First-principles data

With optB88-vdW//rev-vdW-DF2, we obtain for Al(CH$_3$)$_3$ on F-precovered Mo(110) (10.7 F/nm²) (surface cell area 1.12 nm²) (remark: the same calculation in rev-vdW-DF2 missed its lab check on clean surfaces; the layer rearranges into a higher form than its reference, and a lower one may exist; an adsorbed state may be short-lived; the layer has a lower arrangement that the search missed) a ΔE$_{ads}$ relative to the clean surface (positive = weaker adsorption) of 0.23 eV.
With RPBE//rev-vdW-DF2, we obtain for H$_2$ on Cl-precovered Ru(0001) (6.9 Cl/nm²) (surface cell area 1.02 nm²) (remark: the same calculation in rev-vdW-DF2 missed its lab check on clean surfaces; it may split as it lands; it binds differently on the clean surface) a ΔE$_{ads}$ relative to the clean surface (positive = weaker adsorption) of 0.30 eV.
With r²SCAN+rVV10//rev-vdW-DF2, we obtain for Rh(acac) adsorbed on Rh(111) precovered with 2.5 I per nm² (1.57 nm² cell, acac: acetylacetonate) (remark: the same calculation in rev-vdW-DF2 missed its lab check on clean surfaces; the slab's lower magnetic state isn't used; the clean surface's cell may differ in width) a ΔE$_{ads}$ relative to the clean surface (positive = weaker adsorption) of -0.25 eV.
Calculations on IrF$_6$ on Al-precovered Ir(111) (11.6 Al/nm²) (surface cell area 1.03 nm²) with rev-vdW-DF2 (remark: this method missed its lab check on clean surfaces; the surface itself rearranges; an adsorbed state may be short-lived; it may split as it lands; the search may have missed a lower arrangement of the layer; it binds differently on the clean surface) yield a ΔE$_{ads}$ relative to the clean surface (positive = weaker adsorption) of -4.53 eV.